Calculated properties

bare TiN(100) versus amorphous SiO2 with 4.1 OH per nm², initial uptake of tricarbonyl(trimethylenemethane)ruthenium after the inhibitor butanethiol (100 Pa; a layer with a one-molecule gap in each cell wherever it stays), precursor at 10 Pa
functional: transition-state theory on r2SCAN+rVV10 (no better than guessing on published processes)
remark: this method missed its lab check on sticking probabilities; first steps on ideal surfaces, not a film's selectivity; one patch of a glass that a learned potential made; the limits are for a further step that takes 1 s or no time; the reference surface relaxed to a lower form; the slab has a lower form; this approach missed its lab check on selectivity; uptake on TiN(100) is rough
lower limit of log10 of the uptake rate on TiN(100) over that on SiO2 (250 °C): -20.4
lower limit of log10 of the uptake rate on TiN(100) over that on SiO2 (350 °C): -17.2
upper limit of log10 of the uptake rate on TiN(100) over that on SiO2 (250 °C): -18.9
upper limit of log10 of the uptake rate on TiN(100) over that on SiO2 (350 °C): -14.0